| Crystal | Symmetry | System | Functional | Remark | Surface formation energy [J m-2] |
|---|---|---|---|---|---|
| La2AsSb | P63/mmc, No. 194 | (11-20)-oriented surface, slab thickness = 4.4 Å | PBEsol | - | 0.83 |
| V3Mo3Si2 | R32, No. 155 | (10-10)-oriented surface, slab thickness = 9.7 Å | r²SCAN+D3(BJ) | - | 3.53 |
| Ti3VFe4 | P4/mmm | (110) surface, 6.1 Å film | r2SCAN | doubtful: it includes the strain energy of another functional's geometry | 2.48 |
| Nb5Se4 | I4/m, No. 87 | (110)-oriented surface, slab thickness = 13.9 Å | BLYP | doubtful: it includes the strain energy of another functional's geometry | 0.18 |
| GaAl2As3 | Pmn21, No. 31 | (100)-oriented surface, slab thickness = 12.1 Å | r2SCAN | - | 0.81 |
| Sc5Sb4Se | Immm, No. 71 | (100)-oriented surface, slab thickness = 8.1 Å | LDA | doubtful: it includes the strain energy of another functional's geometry | 1.21 |
| Pd8SbP2 | C2/m | (100) surface, 7.1 Å film | r²SCAN+SOC | doubtful: it includes the strain energy of another functional's geometry | 1.14 |
| Rb2Ni3S4 | Fmmm, No. 69 | (110)-oriented surface, slab thickness = 7.5 Å | HISS | doubtful: it includes the strain energy of another functional's geometry | 0.87 |
| MgNiSn2 | Cmmm, No. 65 | (100)-oriented surface, slab thickness = 4.6 Å | r²SCAN+rVV10 | doubtful: it includes the strain energy of another functional's geometry | 0.99 |
| SrHfPd2 | P4/mmm, No. 123 | (110)-oriented surface, slab thickness = 7.2 Å | PBEsol | - | 0.96 |
| TiCoP | Pnma, No. 62 | (001)-oriented surface, slab thickness = 13.5 Å | LDA | doubtful: it includes the strain energy of another functional's geometry | 3.19 |
| Rh2CoAl | P3m1, No. 156 | (11-20)-oriented surface, slab thickness = 5.4 Å | MACE-MPA-0 (machine-learned potential) | - | 1.82 |